When an orthorhombic ZrPtSi$_2$(100) slab (Pmn2$_1$) (d$_{slab}$ = 6.1 Å) is calculated with rev-vdW-DF2, the work function is 4.6 eV.

When a 4H-zinc(II) sulfide(11$\bar{2}$0) slab (d$_{slab}$ = 3.8 Å) is calculated with DFT (PBEsol), the conduction band minimum below the vacuum level is 3.2 eV. As measured, ZnS (cubic, F-43m) has an electron affinity of 3.9 eV (298 K).